Computed values

Formula	Symmetry	Case	Functional	Remark	Surface formation energy [J m⁻²]
BeB2CN4	I-4	(110) surface	r2SCAN	-	2.3
hexagonal yttrium arsenide (YAs)	P6₃/mmc, hexagonal	(101̄0) face	r2SCAN	-	0.9
(0001) hexagonal NaNbTe₂ surface	P6₃/mmc, hexagonal	-	r2SCAN	may be polar	0.8
monoclinic gadolinium pyrosilicate (Gd₂Si₂O₇)	C2/m, monoclinic	(201̄) face	r2SCAN	-	1.2
(211) cubic TlTe₃ surface	Im3̄m, cubic	-	r2SCAN+rVV10	perhaps lowered by a distortion	0.2
(110) rock salt chromium mononitride surface	-	-	r2SCAN	-	1.8
(100) tetragonal CuGaGeSiP₄ surface	I4̄, tetragonal	-	r2SCAN	-	1.1
Cu2HgSiTeS3	Cm	(11-1) surface	r2SCAN	may be polar	0.4
(101̄0) hexagonal ordered Ta₀.₅Nb₀.₅N surface	P6̄m2, hexagonal	-	r2SCAN	-	3.0
Ba6Sr3CaGe4N12	P1	(010) surface	r2SCAN	-	0.7
Pb5TeS4	I4/m	(101) surface	r2SCAN	-	0.2
(311̄) monoclinic Rb₃AsTe₃ surface	C2/c, monoclinic	-	r2SCAN+rVV10	-	0.3
(301) monoclinic ordered Hf₀.₃Ti₀.₇O₂ surface	P2₁/c, monoclinic	-	r2SCAN	-	1.0
(112̄0) rhombohedral SrAgAl₄Si₂ surface	R3̄m, rhombohedral	-	r2SCAN	-	1.0
(101̄1) rhombohedral Bi₄CuGeIr₇Te₃Se₈ surface	R3, rhombohedral	-	r2SCAN	may be polar	1.0
(101̄0) trigonal CuSi₂P₃ surface	P3₁, trigonal	-	r2SCAN+rVV10	may be polar	1.2
(011) monoclinic Sn₃WO₆ surface	P2₁/m, monoclinic	-	r2SCAN	-	0.3
CaNiGa3	Pm-3m	(111) surface, no spin	r2SCAN	perhaps lowered by a distortion	0.6
LaNiN	P42/mmc	(101) surface, no spin	r2SCAN	-	1.3
Ba4PdAs2	I-42d	(321) surface	r2SCAN+rVV10	-	0.7
(112̄3) trigonal Ni₂Cr₂Ge₂O₉ surface	P3̄c1, trigonal	-	r2SCAN+U	-	1.7
(0001) trigonal ordered Mg₀.₅Cd₀.₅I₂ surface	P3̄m1, trigonal	-	r2SCAN+rVV10	-	0.1
(221) cubic Ca₇LuPd₈ surface	Pm3̄m, cubic	-	r2SCAN	-	0.9
(101̄1) rhombohedral In₂Al₃BiSb₄ surface	R3m, rhombohedral	-	r2SCAN+rVV10	-	0.8
Sc12Ti5N18	P-1	(101) surface	r2SCAN	-	1.6
MgZn7Te8	F-43m	(110) surface	r2SCAN+rVV10	-	0.4
(101̄1) trigonal Pb₂GeO₆ surface	P321, trigonal	-	r2SCAN	-	1.0
(102) triclinic Mg₂AsI₆Br surface	P1̄, triclinic	-	r2SCAN	-	0.1
YZnGa	P63mc	(0001) surface	r2SCAN	-	1.4
Co3Be4B2	P-62m	(11-21) surface, no spin	r2SCAN	-	2.2
(010) monoclinic CsScHf₃O₈ surface	Cm, monoclinic	-	r2SCAN	-	1.6
cubic potassium tantalum oxide (KTaO₃)	Pm3̄m, cubic	(100) face	r2SCAN	may be polar	1.5